compound; case; theory; remark; result
Zr at the Cu Σ11 (332) symmetric tilt GB with [1-10] tilt axis (fcc); one solute per 1.20 nm² of boundary area; GGA-PBEsol; the same calculation in r2SCAN missed its lab check; segregation energy at the most stable site, relative to a substitutional site in bulk Cu (negative = favorable segregation) -0.85 eV
sodium at the coincidence-lattice interface of copper (111) with the nitrogen-terminated (111) face of TiN; most compressed Cu site, solute density 1/0.66 nm⁻², coincidence cell 4:3, twist 30°, ε(TiN) = -2.4%, -2.4%; r²SCAN; "not checked against measurements; an idealized interface, with no sites tried inside the TiN; the two sides sheared, so it depends on the coverage"; energy change on moving the solute from a substitutional site in bulk Cu to the segregation site -0.21 eV